Computed values

A surface Cu atom (bonded to 9 Cu, and to 2 C of the adsorbate; 0.2 Å above the adsorbate-free surface's top heavy atom) beside the adsorbed product of the step C5H5* → C5H4* + H* (earlier: Cp is adsorbed alone) on pristine Cu(111) (1.14 nm⁻² coverage) was studied in PBEsol ΔSCF on r²SCAN+rVV10 geometries (remark: its lab check passed, but had no case like this; the product may have lower forms), where its Cu 2p3/2 core-level binding energy relative to E_F (calibrated against one experimental peak) equals 932.58 eV and its Cu 2p3/2 binding energy shift relative to the substrate peak equals -0.24 eV. Within PBEsol ΔSCF on r²SCAN+rVV10 geometries, a surface Cu atom (bonded to O, and to Cl of the adsorbate; 0.7 Å below the adsorbate-free surface's top heavy atom) beside reacted SiH2Cl2 (split into ClH2Si (on Cu and O) and Cl (on Cu)) on clean Cu2O(111) (0.81 nm⁻² coverage) (remark: its lab check passed, but had no case like this; another termination may be more stable; the surface is metastable, as it has a lower form; includes a rearrangement of the slab; its calibration, in a metal, may not carry over; other products may be lower; less sure for a transition metal in a compound) is found to have a Cu 2p3/2 BE (vs. E_vac of the adsorbate-free surface, one-point calibration to experiment) of 937.72 eV.